Computed values

Formula; Symmetry; Functional; Softest optical mode frequency at q = 0 (negative if unstable) [cm^-1]
ordered LaAs0.8Sb0.2; Immm, orthorhombic; PET-OMat-S (machine-learned potential); 55.28